Relaxed structures from a DFT study of Ga on Al's site next to Ge on Al's site in Al2O3 (R-3c)

They can include metastable forms, forms that only their symmetry keeps from distorting, and reference structures, such as a clean host or a free molecule. Many lattices were held, and may come from another functional. Learned potentials proposed many of the starting structures, and made any amorphous part.

A supercell with the defect (74 Al, 1 Ga, 1 Ge and 114 O atoms, net moment 1 μB), relaxed in HSE06:
190
Lattice="4.7596 10.9917 -4.3321 7.1393 -9.6178 -4.3321 -11.8989 -1.374 -4.3321" pbc="T T T"
Al -0.009 -0.01 -11.074
Al 0 -2.75 -10.593
Al -2.376 1.376 -10.59
Al 2.339 1.363 -10.61
O -0.922 -4.118 -9.754
O -0.733 -1.268 -9.751
O 1.44 -0.012 -9.754
O 6.216 -0.006 -9.751
O 3.956 1.122 -9.777
O 1.647 2.864 -9.752
O -3.11 -5.381 -9.748
O -3.109 -2.861 -9.748
O 1.649 -2.865 -9.748
O 4.031 -1.307 -9.741
O -3.286 -0.008 -9.748
O -0.73 1.261 -9.75
O -3.102 2.863 -9.745
O -0.923 4.124 -9.747
O -3.105 5.385 -9.744
Ge 4.76 2.749 -9.001
Al -4.756 -5.493 -8.904
Al -0.007 -5.493 -8.912
Al -2.377 -1.377 -8.906
Al 2.374 -1.38 -8.909
Al 7.143 -1.377 -8.905
Al -0.004 2.746 -8.905
Al -4.746 2.761 -8.894
Al -2.383 6.871 -8.904
Al -4.758 -8.242 -8.426
Al -2.384 -4.115 -8.431
Al 2.382 -4.123 -8.426
Al -4.751 -0.001 -8.413
Al -0.005 -0.002 -8.428
Al 4.755 -0.044 -8.419
Al 9.524 -0.003 -8.428
Al -2.376 4.124 -8.422
Al 2.344 4.148 -8.419
Al -4.763 8.236 -8.431
O -3.843 -9.622 -7.584
O -6.402 -8.355 -7.577
O -1.649 -8.355 -7.567
O -4.034 -6.754 -7.585
O 0.729 -6.76 -7.567
O -6.216 -5.494 -7.579
O -1.462 -5.481 -7.606
O 3.308 -5.494 -7.585
O -4.033 -4.228 -7.585
O 0.729 -4.226 -7.585
O 5.489 -4.235 -7.579
O -6.411 -2.638 -7.578
O -1.653 -2.633 -7.584
O 3.106 -2.643 -7.578
O 7.869 -2.639 -7.581
O -3.836 -1.375 -7.578
O 0.919 -1.375 -7.587
O 5.686 -1.393 -7.579
O 10.442 -1.374 -7.584
O -6.41 -0.111 -7.581
O -1.651 -0.112 -7.584
O 3.101 -0.124 -7.577
O 7.878 -0.121 -7.582
O 5.518 1.402 -7.554
O -4.025 1.486 -7.57
O 0.716 1.482 -7.582
O 10.252 1.483 -7.586
O -6.217 2.747 -7.581
O -1.46 2.749 -7.58
O 8.077 2.747 -7.578
O 3.216 2.764 -7.555
O -4.028 4.01 -7.578
O 0.71 4.017 -7.578
O 5.546 4.077 -7.555
O -6.411 5.609 -7.579
O -1.652 5.607 -7.579
O 3.103 5.62 -7.577
O -3.84 6.864 -7.584
O 0.918 6.876 -7.577
O -6.412 8.129 -7.585
O -1.652 8.126 -7.585
O -4.041 9.718 -7.606
Al 2.408 -6.868 -6.752
Al -2.394 -6.847 -6.752
Al -2.392 9.594 -6.752
Al -7.132 -6.87 -6.734
Al 4.757 -2.754 -6.734
Al -4.759 -2.746 -6.739
Al -0.003 -2.735 -6.742
Al 9.519 -2.745 -6.74
Al -7.139 1.374 -6.736
Al -2.376 1.373 -6.74
Al 2.354 1.359 -6.732
Al 7.167 1.359 -6.731
Al -4.761 5.494 -6.739
Al -0.003 5.502 -6.734
Al 4.76 5.526 -6.732
Al 2.41 -9.647 -6.278
Al -4.773 -5.486 -6.257
Al 0.011 -5.455 -6.278
Al 4.776 -5.489 -6.257
Al -7.143 -1.375 -6.253
Al -2.38 -1.372 -6.261
Al 2.381 -1.378 -6.258
Al 7.138 -1.38 -6.255
Al -4.756 2.745 -6.253
Al -9.518 2.752 -6.253
Al -0.004 2.752 -6.256
Al -2.381 6.853 -6.257
Al 2.377 6.871 -6.258
Al 7.146 6.871 -6.255
Ga 4.76 2.747 -6.206
O 4.051 -9.739 -5.422
O 1.811 -8.127 -5.445
O 6.417 -8.132 -5.417
O 3.877 -6.848 -5.41
O -1.005 -6.735 -5.445
O -3.146 -5.585 -5.41
O 1.658 -5.605 -5.419
O 6.422 -5.605 -5.415
O -5.496 -4.002 -5.416
O -0.729 -3.989 -5.421
O 4.034 -4.01 -5.415
O -8.062 -2.751 -5.416
O 6.217 -2.751 -5.412
O -3.305 -2.743 -5.416
O 1.458 -2.747 -5.418
O -10.252 -1.487 -5.421
O -5.49 -1.48 -5.413
O -0.73 -1.479 -5.42
O 4.032 -1.493 -5.413
O -7.866 0.113 -5.412
O -3.105 0.11 -5.422
O 1.637 0.102 -5.417
O 6.419 0.102 -5.401
O 3.8 1.322 -5.39
O -10.435 1.373 -5.413
O -5.682 1.375 -5.412
O -0.922 1.375 -5.416
O -7.867 2.634 -5.412
O -3.105 2.637 -5.416
O 1.64 2.634 -5.402
O 6.476 2.63 -5.391
O -5.491 4.229 -5.413
O -0.731 4.235 -5.412
O 4.005 4.291 -5.391
O -3.304 5.485 -5.416
O 1.452 5.499 -5.413
O 6.221 5.507 -5.401
O -0.729 6.756 -5.415
O 4.03 6.775 -5.417
O 1.653 8.355 -5.417
O 6.412 8.355 -5.416
O 3.845 9.617 -5.42
Al 4.769 -8.246 -4.577
Al -2.382 -4.113 -4.577
Al 2.381 -4.117 -4.573
Al -9.517 -0.008 -4.58
Al -4.753 0.005 -4.58
Al -0.003 -0.001 -4.574
Al 4.765 -0.018 -4.562
Al -2.378 4.118 -4.572
Al 2.363 4.126 -4.562
Al 4.761 8.247 -4.574
Al 2.421 -6.852 -4.088
Al 4.76 -2.752 -4.09
Al -4.761 -2.749 -4.094
Al 0.001 -2.742 -4.096
Al -7.139 1.374 -4.086
Al -2.37 1.374 -4.099
Al 2.375 1.367 -4.081
Al -0.003 5.498 -4.09
Al 4.757 5.503 -4.081
O 0.926 -4.109 -3.25
O -1.649 -2.856 -3.255
O -4.024 -1.265 -3.252
O 0.73 -1.262 -3.252
O -1.453 0 -3.253
O -4.015 1.259 -3.274
O -1.644 2.86 -3.252
O 3.124 -5.371 -3.246
O 3.111 -2.858 -3.249
O -6.218 0.001 -3.235
O 3.3 -0.005 -3.238
O 0.728 1.261 -3.246
O 3.11 2.86 -3.249
O 0.922 4.124 -3.245
O 3.106 5.388 -3.239
Al -2.366 -1.377 -2.41
Al 2.378 -1.376 -2.408
Al 0.003 2.747 -2.406
Al 0.003 0 -1.928
